Computed values

α-RbN3 in I4/mcm, hole carriers | HSE06 with spin–orbit coupling | thermopower at 900 K for a doping level of 1e+18 cm⁻³ 805 uV/K | thermopower at 900 K for a doping level of 1e+19 cm⁻³ 607 uV/K | thermopower at 900 K for a doping level of 1e+20 cm⁻³ 409 uV/K | thermopower at 900 K for a doping level of 1e+21 cm⁻³ 218 uV/K
Ba2SiSe4 in P21/m, holes | HSE06 with spin–orbit coupling | thermopower at 900 K for a doping level of 1e+18 cm⁻³ 684 uV/K | thermopower at 900 K for a doping level of 1e+19 cm⁻³ 486 uV/K | thermopower at 900 K for a doping level of 1e+20 cm⁻³ 291 uV/K | thermopower at 900 K for a doping level of 1e+21 cm⁻³ 117 uV/K
gamma-VLi3O4 | r2SCAN | root-mean-square displacement of Li along one axis at 0 K 0.082 angstrom | root-mean-square displacement of V along one axis at 0 K 0.039 angstrom | root-mean-square displacement of O along one axis at 0 K 0.060 angstrom
rhombohedral GaAlB2O6 in R-3 | r2SCAN | √⟨u_c²⟩ of O at 298 K 0.069 angstrom | u_rms of O perpendicular to c at 298 K 0.057 angstrom
Bi2TeI in R-3m | r2SCAN with spin–orbit coupling (remark: The undoped crystal's own electrons and holes change the coefficient by 10 μV/K or more up to 10²⁰ per cm³ at 300 K, up to 10²⁰ at 600 K and up to 10²¹ at 900 K, and the second set's often at heavier doping and lower temperature too. Those values, of which some even have their sign reversed, hang on the overlap, and on giving electrons and holes the same relaxation time. r2SCAN can close a real gap. HSE06 gives these bands no gap) | σ/τ (undoped, 300 K) 7.4 ×10¹⁸ per Ω m s | σ/τ (undoped, 600 K) 12 ×10¹⁸ per Ω m s | σ/τ (undoped, 900 K) 14 ×10¹⁸ per Ω m s
RbAuBr3 in C2/m | r2SCAN+rVV10 | root-mean-square displacement of Rb along one axis at 298 K 0.226 angstrom | root-mean-square displacement of Au along one axis at 298 K 0.146 angstrom | root-mean-square displacement of Br along one axis at 298 K 0.194 angstrom
orthorhombic ZnBaGeSe4 in Ama2 | r2SCAN+rVV10 | average vibrational frequency of the barium atoms 82 cm-1 | average vibrational frequency of the zinc atoms 141 cm-1 | average vibrational frequency of the germanium atoms 205 cm-1 | average vibrational frequency of the selenium atoms 139 cm-1
orthorhombic PtCuBiS3 in P212121 | r2SCAN | refractive index na (E ∥ a) 3.973 | refractive index for light polarized along the b axis 4.248 | n (E ∥ c) 4.226
monoclinic MoVO5 in Cm | r2SCAN+U | vibrational contribution to the free energy at 50 K 75 meV per atom | vibrational contribution to the free energy at 100 K 74 meV per atom | vibrational contribution to the free energy at 200 K 66 meV per atom | vibrational contribution to the free energy at 298 K 51 meV per atom | vibrational contribution to the free energy at 600 K -29 meV per atom | vibrational contribution to the free energy at 1000 K -189 meV per atom
orthorhombic CrNdS3 in Pnma | r2SCAN and PBEsol+U | static dielectric constant 21.0
ordered inverse spinel SnMg2O4 in P4122, at T = 600 K | r2SCAN | a-axis lattice thermal conductivity of a single 100 nm grain 4.4 W m⁻¹ K⁻¹ | lattice thermal conductivity along the b axis within a single 100 nm grain 4.4 W m⁻¹ K⁻¹ | intragranular κ_lat along the c axis (grain size 100 nm) 4.8 W m⁻¹ K⁻¹
Cu2CoSiO5 in C2/m, at 300 K | r2SCAN+U | lattice thermal conductivity along the a axis 3.8 W m⁻¹ K⁻¹ | lattice thermal conductivity along the b axis 3.3 W m⁻¹ K⁻¹ | lattice thermal conductivity along the c axis 5.6 W m⁻¹ K⁻¹
monoclinic NbSmO4 in C2/c, electron carriers | r2SCAN with spin–orbit coupling | highest power factor normalised by the relaxation time at room temperature 17 ×10¹⁰ W/(m K² s) | highest power factor normalised by the relaxation time at 600 K 37 ×10¹⁰ W/(m K² s) | highest power factor normalised by the relaxation time at 900 K 45 ×10¹⁰ W/(m K² s)
KHoBeF6 in P21/m | r2SCAN | frequency ω of the strongest infrared-active mode 782 cm-1 | intensity of the strongest IR band 588 km/mol | total IR intensity 2880 km/mol | largest ωLO among the polar modes 934 cm-1
sodalite-type Li4Be3P3O12Cl | r2SCAN | vibrational contribution to the free energy at 50 K 99 meV per atom | vibrational contribution to the free energy at 100 K 99 meV per atom | vibrational contribution to the free energy at 200 K 94 meV per atom | vibrational contribution to the free energy at 298 K 83 meV per atom | vibrational contribution to the free energy at 600 K 21 meV per atom | vibrational contribution to the free energy at 1000 K -111 meV per atom
tetragonal Cd2Hg2MgSe5 in I-4m2 | HSE06 with spin–orbit coupling | carrier concentration n = p in the undoped material at 600 K 3.1e+15 cm^-3 | carrier concentration n = p in the undoped material at 900 K 1.1e+17 cm^-3
orthorhombic HgAgSI in P212121 | r2SCAN+rVV10 (remark: without LO-TO splitting) | maximum zone-center phonon frequency (no LO-TO splitting) 349 cm-1
rhombohedral Ni7Ca3B2 in R-3m | r2SCAN | superconducting transition temperature for μ* = 0.10 0.00 K | superconducting transition temperature for μ* = 0.16 0.00 K
ZrNCl in R-3m, at 600 K | r2SCAN+rVV10 | v_median of heat carriers along the axis of smallest κ 1.7 km/s | median relaxation time of heat-carrying phonons along the lowest-κ direction 32 ps
rhombohedral HfNI in R-3m | HSE06 | ε∞ 6.06 | real part of the refractive index 2.46 | birefringence Δn 0.193 | optical reflectivity at photon energies below Eg 0.178 | αe 9.26 Å³ per formula unit
orthorhombic C6ON2S4F in Cmc21 | r2SCAN+rVV10 | formation energy per atom 0.00 eV/atom
rhombohedral Ag3YTe3 in R-3 | r2SCAN+rVV10 | relative change in cell parameter a (%) for a relative volume change of 1% 0.36 | percent expansion of the c axis for 1% volume expansion 0.29
monoclinic Sr2SiSe2S2 in P21/m, hole carriers | HSE06 with spin–orbit coupling | thermopower at room temperature for a doping level of 1e+18 cm⁻³ 595 uV/K | thermopower at room temperature for a doping level of 1e+19 cm⁻³ 397 uV/K | thermopower at room temperature for a doping level of 1e+20 cm⁻³ 202 uV/K | thermopower at room temperature for a doping level of 1e+21 cm⁻³ 49 uV/K
CsI in Fm-3m | r2SCAN+rVV10 | constant-volume specific heat capacity at 298 K 0.191 J g⁻¹ K⁻¹
cubic SnNi4Zr in F-43m | r2SCAN | root-mean-square displacement of Zr along one axis at 298 K 0.086 angstrom | root-mean-square displacement of Ni along one axis at 298 K 0.090 angstrom | root-mean-square displacement of Sn along one axis at 298 K 0.087 angstrom
La2Ti2O7 in P21 | r2SCAN | largest component of the Pockels tensor 21.5 pm/V | maximum n³r 262 pm/V | largest n³r divided by the dielectric constant along the field 4.89 pm/V
orthorhombic CdCa2P2 in Cmc21 | r2SCAN with spin–orbit coupling | σ/τ (undoped, 900 K) 0.00029 ×10¹⁸ per Ω m s
triclinic Au2BaSiSe3S in P1, at T = 300 K | r2SCAN+rVV10 | v_median of heat carriers along the axis of smallest κ 0.79 km/s | median relaxation time of heat-carrying phonons along the lowest-κ direction 10 ps
orthorhombic Mg5BaSi3 in Cmcm | r2SCAN with spin–orbit coupling (remark: The undoped crystal's own electrons and holes change the coefficient by 10 μV/K or more up to 10¹⁹ per cm³ at 300 K, up to 10²⁰ at 600 K and up to 10²⁰ at 900 K, and the second set's often at heavier doping and lower temperature too. Those values, of which some even have their sign reversed, hang on the overlap, and on giving electrons and holes the same relaxation time. r2SCAN can close a real gap. HSE06 gives these bands a gap of 0.07 eV) | undoped conductivity σ along lattice vector c divided by scattering time τ at room temperature 1.7 ×10¹⁸ per Ω m s | undoped conductivity σ along lattice vector c divided by scattering time τ at 600 K 4.1 ×10¹⁸ per Ω m s | undoped conductivity σ along lattice vector c divided by scattering time τ at 900 K 6.9 ×10¹⁸ per Ω m s
orthorhombic AlInCa2Se5 in Cmc21 | r2SCAN+rVV10 | maximum phonon frequency 435 cm-1 | highest LO phonon frequency at Γ 434 cm-1 | average phonon wavenumber 154 cm-1 | Debye temperature from the mean phonon frequency 295 K | maximum phonon gap 97 cm-1 | zero-point energy (ZPE) 28.6 meV per atom
triclinic Co2GeO3 in P-1 | r2SCAN+U | maximum phonon frequency 692 cm-1 | highest LO phonon frequency at Γ 689 cm-1 | average phonon wavenumber 305 cm-1 | Debye temperature from the mean phonon frequency 585 K | maximum phonon gap 21 cm-1 | zero-point energy (ZPE) 56.7 meV per atom
Ba6PtS5 in C2/m, at 300 K | r2SCAN+rVV10 | cutoff frequency for 50% of the phonon heat transport in 100 nm grains 44 cm-1 | cutoff frequency for 90% of the phonon heat transport in 100 nm grains 107 cm-1